## zirconium silicon selenide (P4/nmm)
MACE-MPA-0 (machine-learned potential) results
bulk modulus B: 95 GPa
expt.: bulk modulus = 80 GPa (tetragonal P4/nmm, 298 K, Birch-Murnaghan fit, B0' = 16, high-pressure synchrotron XRD)

## Zn2SSe (P-4m2), under biaxial strain of +3% in the (001) plane
PBE results
atomic volume: 22.4 Å³/atom

## NbTi3O8 (C2/m)
r2SCAN results
shortest Nb–neighbor distance in the first coordination shell: 1.993 angstrom
longest Nb–X distance (X = first-shell neighbor): 2.005 angstrom

## t-hafnia, +2% biaxial strain parallel to (110), zero out-of-plane strain
GW (G₀W₀@PBE) results
computed VBM–CBM gap: 6.31 eV
expt.: unstrained HfO2 (phase not stated): band gap = 5.68 eV (approximate value)

## SnSSe (P2/m)
PET-MAD-S 1.6+D3(BJ) (machine-learned potential) results
atomic volume: 24.5 Å³/atom

## RbBe2BO3F2 (R32), at the lattice parameters of CsBe2BO3F2
PBEsol results
static dielectric constant: 6.3

## Co4Nb4Ge7 (I4/mmm)
PBE results
net spin moment: 0.00 μB/atom

## hafnium titanate (I4_1md), under 15 GPa
LDA results
conduction-band effective mass: 1.06 mₑ